Simulation summary

α-gallium(III) nitride, Si–N defect pair (Si_Ga–N_i), charge +1, Cs symmetry, local vibrational mode: the 3rd highest of 11, mainly a stretch of N-Si by r2SCAN meta-GGA → isotope shift of the harmonic wavenumber (³⁰Si in place of ²⁸Si at the defect's Si) -6.4 cm-1, isotope shift of the harmonic wavenumber (¹⁵N in place of ¹⁴N at an N 1.76 Å from the defect's Si) -16.9 cm-1
4H-carborundum, Al–vacancy defect pair (Al_Si–V_C), 4H polytype, charge -2, Cs symmetry, local vibrational mode: the 3rd highest of 3, mostly of atoms other than the defect's Al, in a phonon gap by r2SCAN meta-GGA (remark: its lab check passed, but had no case like this) → isotope shift of the harmonic wavenumber (¹³C in place of ¹²C at a C 2.10 Å from the defect's Al) -12.2 cm-1